Computed values

At the HSE06 level, a C-on-Si antisite next to vanadium at the Si position in 4H-SiC (4H polytype, charge -1, spin 1, on the quasi-cubic site of Si and the quasi-cubic site of Si, about C1 symmetry, nucleus: Si with 4 C at 1.85 to 1.90 Å, 3.03 Å from the atom with the most spin) shows an atomic spin population (Voronoi partitioning) of 0.007 electrons, an atomic s spin population ρ_s (PAW sphere) of 0.004 electrons, a p-orbital spin population in the atom's PAW sphere of 0.003 electrons and a d-projected spin magnetization within the atom's PAW sphere of 0.001 electrons.

According to HSE06, the (Au(Si)–Fe(i)) defect complex in Si (charge -1, spin 2, about Cs symmetry, nucleus: Fe with 9 Si at 2.41 to 2.88 Å and 1 Au at 2.53 Å, part of the defect and with the most spin) (remark: the ground state is unsure) has an atomic spin population (Voronoi partitioning) of 2.996 electrons, an atomic s spin population ρ_s (PAW sphere) of 0.027 electrons, a p-orbital spin population in the atom's PAW sphere of 0.022 electrons and a d-projected spin magnetization within the atom's PAW sphere of 2.892 electrons.